Compound & Case & Method & Remark & Minimum Si-C separation across the interface [Å] & Minimum Ti-C separation across the interface [Å] \\
\hline
coincidence interface of C54 TiSi2(001) with two sheets of graphene & matched at 1:4 surface cells, rotated by 0.1°, graphene strained by -2.8% and -3.4%, with a the shortest axis and c the longest & r2SCAN+rVV10 & an idealized interface; the partner is strained, as a thick film wouldn't be; a lower structure may exist & 3.19 & 2.44 \\